First-principles data

WMo2Se4S2 in P-6m2, no. 187; r2SCAN+D4; density: 6.81 g/cm³; energy above competing phases: 20 meV/atom
NaCd3 in Pm-3m, no. 221; DFT (PBE); density: 6.24 g/cm³; energy above competing phases: 34 meV/atom; cohesive energy: 0.90 eV/atom; states at Fermi level: 0.38 per eV per atom
Y2ZnGe2 in P4/mbm; r2SCAN meta-GGA; density: 6.09 g/cm³; energy above competing phases: 66 meV/atom; cohesive energy: 4.29 eV/atom; states at Fermi level: 0.28 per eV per atom
SnF2 in P4/mbm; r2SCAN+rVV10; density: 5.26 g/cm³; cohesive energy: 4.03 eV/atom; states at Fermi level: 0.003 per eV per atom [measured: SnF2 (C2/c): cohesive energy 3.81 eV per atom (heats of formation); SnF2 (monoclinic, C2/c): density 4.87 g/cm³ (293 K)]
K2NaPO4 in I-4, no. 82; r2SCAN+rVV10; density: 2.69 g/cm³; energy above competing phases: 32 meV/atom; cohesive energy: 4.63 eV/atom
Li2PtBi in F-43m; r2SCAN+rVV10; density: 10.23 g/cm³; energy above competing phases: 1 meV/atom; cohesive energy: 3.52 eV/atom; states at Fermi level: 0.30 per eV per atom
Hf4N3 in R-3m, no. 166; r2SCAN meta-GGA; density: 13.55 g/cm³; energy above competing phases: 7 meV/atom; cohesive energy: 7.38 eV/atom; states at Fermi level: 0.29 per eV per atom
SrCaBe4Si4 in P2/m, no spin; r2SCAN meta-GGA; density: 2.93 g/cm³; cohesive energy: 4.01 eV/atom; states at Fermi level: 0.109 per eV per atom